First-principles data

At the DFT (PBEsol) level, Ru2GeSi [P21] shows a lattice constant a of 4.757 Å, a lattice constant b of 4.764 Å, a lattice constant c of 4.771 Å, a density of 9.302 g/cm³, a mean distance to the nearest neighbour of 2.416 Å and a β of the conventional cell of 90.89 °.
According to r²SCAN+SOC, MoP (molybdenum phosphide) [P$\bar{6}$m2] has a density of states within about 0.2 eV of the Fermi level of 0.374 states/eV per atom and a mean Fermi velocity of 6.359 10⁵ m/s.
At the rSCAN level, the (11-20) surface of CuPt-ordered In2PAs [R3m] (4.2 Å film) shows a calculated smallest direct gap of 2.010 eV.
According to DFT (PBEsol), a neutral manganese-on-bismuth antisite defect (6-fold site) in MnBi$_2$Se$_4$ [P$\bar{1}$] (supercell of 28 atoms) (remark: not the ground state) has a calculated gap between filled and empty levels of 0.000 eV.
At the DFT (PBE) level, the (001) surface plane of NaBiSe$_2$ [Fd$\bar{3}$m] (12.1-Å-thick slab) shows an ionization potential of 4.93 eV.
At the PBE+D3(BJ) level, Sb4S3Te3 [P21/m] shows a mean electron effective mass of 0.21 electron masses.
At the rev-vdW-DF2 level, a sheet of Sn2SSe [Amm2] (1 layer) (remark: doubtful) shows an electron affinity of 3.41 eV.
According to HSEsol, a thin film exposing the (110) face of ordered Sc$_{0.5}$Al$_{0.5}$N (thickness ≈ 8 Å, indexed as {100} in the underlying cubic cell, Y substituted for the outermost Sc) has a calculated band gap of 0.93 eV.